Simulation summary

Within a search for surface states (r²SCAN, from the crystal's gap and with no slab), Tb2GaSe (Cmcm) (remark: with no slab calculated; 4f levels left out) is found to have a surface band gap (semilocal DFT) of 0.00 eV.

tetragonal CuGa₂AsTe₂ (I4̄m2, No. 119) was studied in a search for surface states (r²SCAN) (remark: a narrow gap among heavy atoms, without spin-orbit coupling), where its surface band gap (semilocal DFT) equals 0.32 eV.

Within a search for surface states (r²SCAN), LaTiO2N (I212121) (remark: may differ on a face or cut of like energy) is found to have a surface band gap (semilocal DFT) of 1.58 eV.

hexagonal CaB₂C₆ (P6/mmm, No. 191) was studied in a search for surface states (r²SCAN, from the crystal's gap and with no slab) (remark: with no slab calculated), where its surface band gap (semilocal DFT) equals 0.00 eV.

PbTi3O7 (P21/m) was studied in a search for surface states (r²SCAN), where its surface band gap (semilocal DFT) equals 2.44 eV.

rhombohedral AuScS₂ (R3̄m, No. 166) was studied in a search for surface states (r²SCAN), where its surface band gap (semilocal DFT) equals 1.47 eV.

monoclinic Sr₃Si₂As₄ (C2/c, No. 15) was studied in a search for surface states (r²SCAN), where its surface band gap (semilocal DFT) equals 1.25 eV.

monoclinic Cu₂ZnSiTe₂Se₂ (C2, No. 5) was studied in a search for surface states (r²SCAN+rVV10) (remark: a learned potential puts a cut that couldn't be used 0.07 J/m² lower), where its surface band gap (semilocal DFT) equals 0.00 eV.